First-principles data

non-crystalline In-Ga oxide of metal composition In:Ga = 2:1, O atom (bonded to 3 In at 2.06 to 2.12 Å), pristine structure from quench run 7; r2SCAN with semicore states (remark: such values missed their lab check; a learned potential made the glass); NQCC C_Q for ¹⁷O 5.74 MHz
amorphous InGaZnO4 generated with a cooling rate of 270 K/ps, O atom (bonded to 1 In and 2 Zn; 3.42 Å from the defect) at interstitial H (charge -1; as a hydroxyl; nearest metals In at 2.4 Å, In at 2.6 Å, Zn at 2.6 Å, Zn at 2.8 Å and Ga at 2.9 Å); HSE06 on r2SCAN geometries (remark: such values missed their lab check; a learned potential made the glass; it may ionize in a larger cell; metals trap two of the electrons, and in HSE06 such forms are almost never as stable as charge +1; includes a lasting rearrangement of the glass); NQCC C_Q for ¹⁷O 2.64 MHz
non-crystalline In–Ga–Zn oxide with [In]:[Ga]:[Zn] = 1:4:1, O atom (bonded to 3 Ga at 1.85 to 1.96 Å), pristine structure from quench run 4; LAK on r2SCAN geometries (remark: such values missed their lab check; a learned potential made the glass); NQCC C_Q for ¹⁷O 4.99 MHz
non-crystalline In-Zn oxide of metal composition In:Zn = 5:1, O atom (bonded to 3 In; 3.75 Å from the defect) at interstitial H (charge -1; as H on metal; nearest metals In at 1.8 Å, In at 2.1 Å, In at 2.8 Å, In at 3.1 Å and In at 3.2 Å); r²SCAN (remark: such values missed their lab check; a learned potential made the glass; usually not the lowest form at this charge); NQCC C_Q for ¹⁷O 4.84 MHz; quadrupolar asymmetry parameter η_Q 0.35
non-crystalline In-Zn oxide of metal composition In:Zn = 1:2, O atom (bonded to 1 In and 3 Zn; 3.42 Å from the defect) at an O vacancy with two H 4.1 and 4.2 Å away (charge 0; as two H on metals; the missing O was bonded to 4 In; the metals nearest to the vacant site are In at 2.3 Å, In at 2.6 Å, In at 2.6 Å, In at 2.8 Å and Zn at 3.0 Å); LAK on r2SCAN geometries (remark: such values missed their lab check; a learned potential made the glass); NQCC C_Q for ¹⁷O 1.64 MHz
amorphous In-Ga-Zn oxide (In:Ga:Zn = 2:3:1), O atom (bonded to 1 In and 2 Ga; 3.86 Å from the defect) at interstitial H (charge +1; as a hydroxyl; nearest metals Zn at 2.3 Å, Zn at 2.4 Å, Ga at 2.4 Å, Ga at 2.5 Å and In at 3.0 Å); LAK on r2SCAN geometries (remark: such values missed their lab check; a learned potential made the glass); NQCC C_Q for ¹⁷O 3.66 MHz
amorphous In-Zn oxide (In:Zn = 2:1), O atom (bonded to 2 In and 2 Zn at 1.89 to 2.19 Å), defect-free, quenched sample 5; r2SCAN with semicore states (remark: such values missed their lab check; a learned potential made the glass); NQCC C_Q for ¹⁷O 2.15 MHz
non-crystalline In-Ga oxide of metal composition In:Ga = 1:2, O atom (bonded to 2 In and 1 Ga; 2.95 Å from the defect) at interstitial H (charge +1; as a hydroxyl; nearest metals Ga at 2.3 Å, Ga at 2.4 Å, In at 2.8 Å, Ga at 3.0 Å and Ga at 3.0 Å); LAK on r2SCAN geometries (remark: such values missed their lab check; a learned potential made the glass); NQCC C_Q for ¹⁷O -4.36 MHz